Simulation summary

harmonic transition-state theory on r2SCAN+rVV10//rev-vdW-DF2 gives the elementary step Ru(cyclo[CH₂CHCHCHCHCH])(CO)₃* → Ru(CO)₃* + cyclo[CH₂CHCHCHCHCH]* over RuAl(100) with Al termination (remark: the same calculation in rev-vdW-DF2 missed its lab check on barriers) a log10 of the forward rate constant in s⁻¹ (200 °C) of 12.2, a log10 of the forward rate constant in s⁻¹ (300 °C) of 12.3, a log10 of the forward rate constant in s⁻¹ (400 °C) of 12.4 and a log10 of the backward rate constant in s⁻¹ (300 °C, per site at unit coverages) of -5.0.

harmonic transition-state theory on optB88-vdW//rev-vdW-DF2 gives the reaction MoO2(CH3)Cl* + H* → MoO2Cl* + CH4* on Mo(321) (remark: the same calculation in rev-vdW-DF2 missed its lab check on barriers; the saddle is only one stage's, and another may be higher; DFT didn't follow the whole path) a log10 of the forward rate constant in s⁻¹ (200 °C, per site at unit coverages) of -0.7, a log10 of the forward rate constant in s⁻¹ (300 °C, per site at unit coverages) of 1.8, a log10 of the forward rate constant in s⁻¹ (400 °C, per site at unit coverages) of 3.5 and a log10 of the backward rate constant in s⁻¹ (300 °C, per site at unit coverages) of 2.9.

harmonic transition-state theory on RPBE//rev-vdW-DF2 predicts that the reaction BHN(C(CH3)(NCH3))(CH3)* → Me-amd* + BH* on Ir(111) (Me-amd: N,N'-dimethylacetamidinate) has a log10 of the forward rate constant in s⁻¹ (200 °C) of 11.1, a log10 of the forward rate constant in s⁻¹ (300 °C) of 11.7, a log10 of the forward rate constant in s⁻¹ (400 °C) of 12.2 and a log10 of the backward rate constant in s⁻¹ (300 °C, per site at unit coverages) of 7.5.

harmonic transition-state theory on r2SCAN+rVV10//rev-vdW-DF2 gives the reaction Rh(CO)* → Rh* + CO* on Rh(211) (remark: the same calculation in rev-vdW-DF2 missed its lab check on barriers; the slab's lower magnetic state isn't used) a log10 of the forward rate constant in s⁻¹ (200 °C) of 10.4, a log10 of the forward rate constant in s⁻¹ (300 °C) of 10.9, a log10 of the forward rate constant in s⁻¹ (400 °C) of 11.2 and a log10 of the backward rate constant in s⁻¹ (300 °C, per site at unit coverages) of 10.4.

harmonic transition-state theory on optB88-vdW//rev-vdW-DF2 gives the decomposition of surface-bound (CH₃)₂NNH₂ to surface-bound CH₃N(CH₂)NH₂ and hydrogen adatom on Ru(0001) (remark: the same calculation in rev-vdW-DF2 missed its lab check on barriers) a log10 of the forward rate constant in s⁻¹ (200 °C) of 7.0, a log10 of the forward rate constant in s⁻¹ (300 °C) of 7.9, a log10 of the forward rate constant in s⁻¹ (400 °C) of 8.6, a log10 of the backward rate constant in s⁻¹ (300 °C, per site at unit coverages) of 3.9 and a log10 of the reaction probability per collision from the gas (300 °C) of 0.0.

harmonic transition-state theory on rev-vdW-DF2 predicts that the reaction SiCl* + H* → HCl* + Si* on Si-terminated tetragonal WSi2(112) (remark: this method missed its lab check on barriers) has a log10 of the forward rate constant in s⁻¹ (200 °C, per site at unit coverages) of -1.7, a log10 of the forward rate constant in s⁻¹ (300 °C, per site at unit coverages) of 1.0, a log10 of the forward rate constant in s⁻¹ (400 °C, per site at unit coverages) of 2.9 and a log10 of the backward rate constant in s⁻¹ (300 °C, per site at unit coverages) of 10.3.

harmonic transition-state theory on rev-vdW-DF2 gives the reaction HF* → F* + H* on Mo/Si-terminated tetragonal MoSi2(110) (remark: this method missed its lab check on barriers) a log10 of the forward rate constant in s⁻¹ (200 °C) of 9.6, a log10 of the forward rate constant in s⁻¹ (300 °C) of 10.0, a log10 of the forward rate constant in s⁻¹ (400 °C) of 10.3, a log10 of the backward rate constant in s⁻¹ (300 °C, per site at unit coverages) of 1.5 and a log10 of the reaction probability per collision from the gas (300 °C) of -1.5.

harmonic transition-state theory on rev-vdW-DF2 predicts that the splitting of CH₂NC(CH₂)N* into CH₂CN* and CH₂N* on the NiSi₂(111) surface with silicon as the outermost layer (remark: this method missed its lab check on barriers) has a log10 of the forward rate constant in s⁻¹ (200 °C) of 7.3, a log10 of the forward rate constant in s⁻¹ (300 °C) of 8.5, a log10 of the forward rate constant in s⁻¹ (400 °C) of 9.4 and a log10 of the backward rate constant in s⁻¹ (300 °C, per site at unit coverages) of 9.5.